Q: What does PBE0-D3(BJ)//ωB97X-D3(BJ) give for the gas-phase dissociative electron attachment e⁻ + AgCp → Ag⁻ + Cp (remark: not checked against measurements)?
A: The 0 K thermochemical limit for the reaction is 0.31 eV.

Q: What does r2SCAN give for an In atom (with a share of the trapped electrons; neighbours O at 2.23, 2.24 and 2.33 Å; nearest metal Zn at 3.00 Å; 2.3 Å from the defect) at an O vacancy holding one H (charge -1; as H on metal; the missing O was bonded to 3 In and 1 Ga; nearest metals Ga at 2.3 Å, In at 2.3 Å, In at 2.4 Å, In at 2.5 Å and Zn at 3.1 Å) in In-Ga-Zn oxide (amorphous, 1:2:1 metal atomic ratio) (remark: not checked against measurements; a learned potential made the glass; it may ionize in a larger cell; metals trap two of the electrons, and in HSE06 such forms are almost never as stable as charge +1; includes a lasting rearrangement of the glass; without the cell's charged background, about 0.2 eV higher per unit of positive charge; with the core hole its sign may differ)?
A: The In 1s binding energy shift in the initial-state approximation, relative to the In mean in the pristine film is 0.04 eV and the defect-induced initial-state shift in the In 1s binding energy of the same atom is -0.64 eV.

Task: estimate the r2SCAN+rVV10 result for a C atom (bonded to 3 H and N; one of 6 alike) of intact adsorbed SiH(NMe2)3 on clean CoSi₂(111) surface with Si–Co–Si trilayer termination (coverage 0.91 per nm²) (remark: at best metastable, as a reacted form is lower).
Answer: internuclear distance of the carbon-hydrogen bond 1.09 Å, internuclear distance of the carbon-nitrogen bond 1.50 Å and Δz above the uppermost heavy atom of the adsorbate-free surface 2.6 Å

Task: estimate the B2GP-PLYP-D3(BJ)//ωB97X-D3(BJ) result for the gas-phase dissociation Hf(NHMe)(OMe)3 → Hf(NHMe)(OMe)2 + OCH3 (remark: not checked against measurements).
Answer: bond dissociation energy at 0 K 5.18 eV

Q: What does r2SCAN give for substitutional Al on the Hf site (Al_Hf) in baddeleyite-type hafnium dioxide (charge -1)?
A: The minimum principal value of the onsite force-constant tensor Φ_ii of the aluminum atom is 10.1 eV/Å², the intermediate principal value of the onsite force-constant tensor Φ_ii of the aluminum atom is 11.8 eV/Å² and the largest eigenvalue of the on-site force-constant matrix of Al is 16.6 eV/Å².

Q: What does RPBE give for a 3-atom Ti cluster on W(110) (lowest form found, unreacted with the surface) (remark: the same calculation in r2SCAN+rVV10 missed its lab check)?
A: The binding energy per atom relative to isolated adatoms (positive = bound) is 0.19 eV, the energy cost of splitting off one atom as an isolated adatom is 0.37 eV, the formation energy per atom with respect to bulk metal is -0.30 eV and the mean adsorption energy per atom relative to free atoms (positive = exothermic) is 5.11 eV.

Q: What does CCSD(T)//ωB97X-D3(BJ) give for the gas-phase oxidative addition Ir(EtCp) + NH3 → IrH(EtCp)(NH2) (remark: the same calculation in ωB97M-V missed its lab check on transition metals' reaction enthalpies; strong spin-orbit coupling is left out)?
A: The ΔH_r(T = 298 K) is -316.8 kJ mol⁻¹.

Task: estimate the r2SCAN result for an O monovacancy (V_O) in wurtzite zinc(II) oxide (P6₃mc) (net spin 1 μB at charge +1 and 0 μB at charge 0) (remark: one charge is never the lowest (negative U); from an extrapolated curve; such barriers missed their lab check, and real ones can be far lower).
Answer: Marcus barrier for electron capture in charge state +1 0.00 eV, height of the crossing point above the initial-state minimum in the configuration coordinate diagram, hole capture at q = 0 0.07 eV and Marcus activation energy for hole capture by the defect in charge state 0 0.07 eV

Task: estimate the transition-state theory on rev-vdW-DF2//r2SCAN+rVV10 result for the reaction O-H* + HfCpCl3 → O-HfCl3* + CpH (HfCpCl3 = trichloro(cyclopentadienyl)hafnium) on a-SiO₂ with a surface OH coverage of 4.1 per nm² (1.45 nm² cell, gas at 10 Pa) (remark: this method missed its lab check on sticking probabilities; one patch of a glass that a learned potential made; the adsorbed and transition states count from slightly different forms of the surface; the reference surface relaxed to a lower form; the slab has a lower form; with estimated vibrations).
Answer: log k (base 10, k in s⁻¹) for the surface reaction from the adsorbed state at 250 °C 3.7

Task: estimate the ωB97M-V/C-PCM//B3LYP-D4 result for Ge–H bond rupture by F⁻(aq) in the Ge model cluster GeH(GeH₃)₂–H (3 further explicit waters, etchant at 1 mol/L, direct path with no adduct) (remark: this method missed its lab check; the change with temperature is unreliable; ωB97M-V's barriers for Ge and SiGe are far above those from measured etch rates).
Answer: log10 of the pseudo-first-order Eyring rate constant per bond in s⁻¹ at 80 °C and 1 mol/L etchant -14.4

Task: estimate the harmonic transition-state theory on r2SCAN+rVV10//rev-vdW-DF2 result for the reaction CHNC* → CH* + CN* on Ru(0001) (remark: the same calculation in rev-vdW-DF2 missed its lab check on barriers).
Answer: lg(k_fwd/s⁻¹) at 200 °C 8.4, lg(k_fwd/s⁻¹) at 300 °C 9.3, lg(k_fwd/s⁻¹) at 400 °C 9.9 and lg(k_rev/s⁻¹) at 300 °C, site-normalised, unit coverages -1.1

Q: What does HSE06 on r2SCAN geometries give for an O atom (neighbours Zn at 1.88 Å (which has 3 O), Zn at 1.98 Å (4 O), Zn at 2.05 Å (4 O), Zn at 2.12 Å (4 O); 2.34 Å from the defect) at an O vacancy (charge +2; the missing O was bonded to 2 In and 2 Zn; nearest metals Zn at 2.2 Å, In at 2.3 Å, In at 2.4 Å, Zn at 2.5 Å and Zn at 3.4 Å) in amorphous InGaZnO4 (remark: such values missed their lab check; a learned potential made the glass)?
A: The C_Q(¹⁷O) is 2.11 MHz and the η (EFG) is 0.69.

Q: What does ωB97M-V/C-PCM//B3LYP-D4 give for the aqueous cleavage of the Si-H bond of Si(BH3⁻)(SiH3)(OH)-H (a cluster model of silicon with boron) by F⁻ (3 further explicit waters, etchant at 1 mol/L, an alternative to the lowest path found, associative path) (remark: this method missed its lab check; continuum solvation is poor at so high a charge)?
A: The effective activation Gibbs energy at 25 °C (maximum rise above the lowest preceding minimum, reactants included) is 108.4 kJ mol⁻¹.

Q: What does r2SCAN give for substitutional Al on the N site (Al_N) in titanium mononitride (Fm3̄m) (remark: not checked against measurements)?
A: The heat of solution of aluminum (references: bulk Al, N₂) is 9.29 eV.

Task: estimate the PBEsol result for polar orthorhombic (Pca21) HfO₂ with Ti on 18.8% of the cation sites (stress-free, one quasi-random Hf26Ti6O64 cell).
Answer: mean static dielectric constant at fixed strain 28.9, static dielectric constant along the long a axis at fixed strain 25.0, static relative permittivity ε_r along the b axis at constant strain 32.6 and clamped static relative permittivity along the polar axis c 29.0

Q: What does ωB97M-V//ωB97X-D3(BJ) give for gaseous Al(OiPr) (name: isopropoxoaluminium) (remark: not checked against measurements)?
A: The ionisation energy (vertical) is 8.82 eV and the AIE is 8.67 eV.

Task: estimate the ωB97M-V/SMD//B3LYP-D4 result for B–N bond cleavage in B(OH)₂-NHSiH₃ (a cluster model of SiBN) by HF₂⁻ in aqueous solution (3 further explicit waters, etchant at 1 mol/L, associative path) (remark: this method missed its lab check).
Answer: G_rel of the reactant complex (RC) at 25 °C, with the infinitely separated reactants set to zero 19.2 kJ mol⁻¹, free energy of TS1 (B–F formation with H transfer) relative to the isolated reactants at 25 °C 67.0 kJ mol⁻¹, free energy of intermediate 1 (adduct) at 25 °C with respect to the separated reactants 41.3 kJ mol⁻¹, Gibbs free energy of TS2 (2 H transfers) relative to the separated reactants at 25 °C 63.6 kJ mol⁻¹, ΔG of the second intermediate vs. separated reactants (adduct, 25 °C) 3.1 kJ mol⁻¹ and Gibbs energy ΔG of the B–N bond-breaking transition state TS3 at 25 °C referenced to infinitely separated reactants 25.7 kJ mol⁻¹

Q: What does LDA give for polar orthorhombic (Pca21) Hf0.5Zr0.5O2 with Ca on 6.25% of the cation sites and W on 6.25% of the cation sites (stress-free, one quasi-random Hf14Zr14Ca2W2O64 cell, single domain, axis 1 the long one and 3 along the polarization as counted from fluorite) (remark: not checked against measurements)?
A: The piezoelectric coefficient e33 is -1.62 C/m2, the piezoelectric coefficient e31 is -1.40 C/m2, the piezoelectric coefficient e32 is -1.47 C/m2, the piezoelectric coefficient e15 is -0.16 C/m2 and the piezoelectric coefficient e24 is 0.75 C/m2.

Task: estimate the r2SCAN result for H interstitial in amorphous Ga-Zn-O (Ga:Zn = 1:1) (mean over sites, Fermi level at the conduction band minimum, against ½H2) (remark: a learned potential made the glass; not checked against measurements).
Answer: E_f (q = +1) -0.34 eV and DFE in charge state -1 (hydride only in charge state -1) 0.77 eV

Task: estimate the CCSD(T)//ωB97X-D3(BJ) result for the gas-phase formation of WHCl₅ and SiH₃SiH₂Cl from WCl₆ and Si₂H₆ via ligand exchange (remark: not checked against measurements).
Answer: ΔH_r(T = 298 K) -6.8 kJ mol⁻¹

Q: What does r2SCAN give for an O atom (bonded to 1 In and 2 Ga; 3.05 Å from the defect) at an O vacancy holding one H (charge -1; as H on metal; the missing O was bonded to 2 In and 1 Ga; nearest metals In at 1.8 Å, In at 2.2 Å, Ga at 2.9 Å, Ga at 3.2 Å and Ga at 3.2 Å) in amorphous In-Ga-O with In:Ga = 2:1 (remark: not checked against measurements; a learned potential made the glass; it may ionize in a larger cell; metals trap two of the electrons, and in HSE06 such forms are almost never as stable as charge +1; without the cell's charged background, about 0.2 eV higher per unit of positive charge; with the core hole its sign may differ)?
A: The O 1s binding energy shift in the initial-state approximation, relative to the O mean in the pristine film is 0.06 eV and the defect-induced initial-state shift in the O 1s binding energy of the same atom is -0.07 eV.

Task: estimate the ωB97M-V//ωB97X-D3(BJ) result for the gas-phase dissociation WF5(OSiMe3)⁺ → WF4(OSiMe3)⁺ + F (remark: not checked against measurements).
Answer: ΔE of dissociation at 0 K 2.36 eV

Q: What does RPBE on rescaled rev-vdW-DF2 geometries give for W occupying a single Si vacancy 1.4 Å below the MnP-type RhSi(011) surface with Si termination (axes b < a < c) (remark: the same calculation in rev-vdW-DF2 missed its lab check on pure metals; a whole plane shifted sideways, so it may depend on the slab's size)?
A: The energy to replace one silicon atom with tungsten using the elemental solids as reservoirs is 3.14 eV.

Q: What does r2SCAN-D4//ωB97X-D3(BJ) give for the gas-phase abstraction Ru(PhEt)(chd) + OH → Ru(cyclo[C(CH2CH2)CHCHCHCHCH])(chd) + H2O (PhEt: ethylbenzene, chd: 1,3-cyclohexadiene) (remark: the same calculation in ωB97M-V missed its lab check on transition metals' reaction enthalpies)?
A: The ΔH_r(T = 298 K) is -76.0 kJ mol⁻¹.

Task: estimate the r2SCAN+rVV10 result for Si₂H₆ precursor or reactant on an unpassivated β-Ga₂O₃(010) surface (coverage 0.73 per nm², intact) (remark: the surface is metastable, as it has a lower form; at best metastable, as a reacted form is lower in r2SCAN+rVV10).
Answer: ΔE_vac on adsorption -0.58 eV

Q: What does PBE0-D3(BJ)//ωB97X-D3(BJ) give for gaseous MoCp2Br (name: bromobis(cyclopentadienyl)molybdenum) (remark: not checked against measurements)?
A: The ionisation energy (vertical) is 6.30 eV, the electron affinity at the fixed neutral geometry is 0.76 eV, the electron affinity (adiabatic) is 1.11 eV and the vertical detachment energy (VDE) of the anion is 1.35 eV.

Task: estimate the r2SCAN-D4//ωB97X-D3(BJ) result for the reaction In(SiH₃)₃(g) + e⁻ → In(SiH₃)₂⁻(g) + SiH₃(g) (remark: not checked against measurements).
Answer: 0 K thermochemical limit for the reaction 0.46 eV

Q: What does r2SCAN on r2SCAN+rVV10 geometries give for a surface Mo atom (bonded to 10 Mo, and to Si of the adsorbate; 0.1 Å above the adsorbate-free surface's top heavy atom) beside the adsorbed product of the step SiH2* → SiH* + H* (earlier: SiH4 dissociates at its bond to H, then the fragment gives H to the face) on clean Mo(110) (coverage 0.89 per nm²) (remark: the product may have lower forms)?
A: The Bader charge on Mo in the ground state is 0.10 e and the Mo Bader charge (core-hole state, incl. hole charge) is -0.34 e.

Q: What does PBEsol + Landauer transport give for Cu on the Al site at the Σ3 (112)[11̄0] symmetric tilt grain boundary of CsCl-type RuAl (2.29 solute atoms per nm²) (remark: the same calculation in r2SCAN missed its lab check on pure metals' clean boundaries; a lower, rearranged form isn't counted; may not be converged)?
A: The Δγ_GB (specific resistance change from the clean GB) is 0.141 fΩ m², the specific resistance is 0.763 fΩ m², the mean electron reflection probability is 51.0 % and the ballistic Landauer conductance per unit area is 0.6692 ×10¹⁵ S/m².

Q: What does PBEsol ΔSCF on r2SCAN+rVV10 geometries give for a surface Al atom (bonded to 6 Ni and 2 Al, and to N of the adsorbate; 0.2 Å above the adsorbate-free surface's top heavy atom) beside intact adsorbed N2H4 on bare NiAl(110) (coverage 1.08 per nm²) (remark: its lab check passed, but had no case like this)?
A: The Al 2p3/2 core-level shift with respect to the substrate line is 0.24 eV.

Q: What does r2SCAN-D4//ωB97X-D3(BJ) give for the gas-phase dissociation iBu → iPr + CH2 (parent molecule: isobutyl radical) (remark: not checked against measurements)?
A: The bond dissociation energy at 0 K is 3.81 eV.

Q: What does transition-state theory on RPBE with r2SCAN+rVV10's prefactor give for a single Au atom adsorbed on Ta(110) (remark: the same calculation in r2SCAN+rVV10 missed its lab check on barriers)?
A: The hop frequency per pathway in the easiest direction at 25 °C is 1.4e+06 s⁻¹, the hop frequency per pathway in the easiest direction at 100 °C is 2e+07 s⁻¹, the hop frequency per pathway in the easiest direction at 250 °C is 4.1e+08 s⁻¹ and the hop frequency per pathway in the easiest direction at 400 °C is 2.2e+09 s⁻¹.